Simulation summary

- SrAg2SiTe4 (I222): DFT-PBEsol volume 29.2 Å³/atom